Computed values

wurtzite GaN, nearest-neighbor Hᵢ–Nᵢ pair, charge +1, spin 1/2, about C1 symmetry, nucleus: Ga with 4 N at 1.91 to 1.92 Å, 1.91 Å from the atom with the most spin by DD-PBE0 on HSE06 geometries (remark: the isotropic part lacks core polarization) -> Fermi contact term for ⁶⁹Ga -63.3 MHz, ⁶⁹Ga anisotropic hyperfine parameter b (A∥ = a + 2b) -1.64 MHz